Crystal & Space group & Theory & Remark & Result \\
\hline
GaNiPdHf & F-43m & vdW-DF2 & without LO-TO splitting & highest-frequency Γ mode without LO–TO splitting 138 cm^-1 \\
ZrW2Mo2C5 & P3m1 & r²SCAN & - & density 10.86 g/cm^3; ⟨dNN⟩ 2.197 Å; unit cell dimension a 2.962 Å; unit cell dimension c 14.31 Å; ⟨dNN⟩ (Zr site, 6-fold coordination) 2.354 Å \\
CuZrGe & P63/mmc & HISS & without LO-TO splitting & highest-frequency Γ mode without LO–TO splitting 272 cm^-1 \\
rock-salt YN & - & rVV10 & without LO-TO splitting & highest-frequency Γ mode without LO–TO splitting 187 cm^-1 \\
Fe2LaSiP & I4mm & PBEsol & - & V/N 15.3 Å³ per atom \\
W2Nb3TaC3 & P3m1 & OFR2 & doubtful: it includes the strain energy of another functional's geometry & enthalpy of formation -0.45 eV per atom \\
FeSbS & Pmn21 & r²SCAN & doubtful & enthalpy of formation -0.22 eV per atom \\
Ag6In & C2/m & r²SCAN+SOC & - & V/N 17.9 Å³ per atom \\